Simulation summary

PrLaCl₆ (P6̄, hexagonal) (+0.8% isotropic strain within the (0001) plane) was studied in r2SCAN, where its highest spin moment of any atom equals 1.855 μ_B. Ti₂HfBa₃O₉ (P4mm, tetragonal) was studied in RPBE, where its computed bandgap equals 1.75 eV.